Crystal, Space group, Theory, Remark, Magnetic moment [μB per atom]
Cu3P2Ti, #123, r²SCAN+rVV10, the magnetic order is undecided, 0.0
As3AuTh4, #139, r²SCAN+rVV10, -, 0.0
CuF7KV, #15, r²SCAN+U, -, 0.0
BaHfNi2O6, #12, r²SCAN+U, -, 0.0
SnOS, P-1, r²SCAN+rVV10, -, 0.0
CrO6Rh3, #166, r²SCAN+U, -, 0.0
Sr2Mn2ZnAs2O2, I4/mmm, r2SCAN, -, 0.0
Fe2GaGe2SiY2, #38, r2SCAN, -, 0.6
CoSi2Sn2, #115, r2SCAN, -, 0.0
Ru6Si, #38, r2SCAN, -, 0.0
CNi3Sm5, #11, r2SCAN, 4f moments left out, 0.0
CuInO3, #161, r²SCAN+U, -, 0.0
C4Co3FeLu4, #115, r2SCAN, -, 0.0
Se3SnTi, #62, rev-vdW-DF2, -, 0.0
FeIn2Te4, #31, r2SCAN, -, 0.0
MgHgSe2, I-42d, r²SCAN+rVV10, -, 0.0
LaN3W2, #65, r2SCAN, -, 0.0
B3Ni, #62, r2SCAN, -, 0.0
Cl7FrW, #19, r2SCAN, -, 0.0
PtSnO, P4/nmm, r²SCAN+rVV10, -, 0.0
BiGa3O6, #36, r2SCAN, -, 0.0
Ag2Be2S5Sn, #14, r²SCAN+rVV10, -, 0.0
O4WZr, #113, r2SCAN, -, 0.0
MgGeO3, P63/mmc, r2SCAN, -, 0.0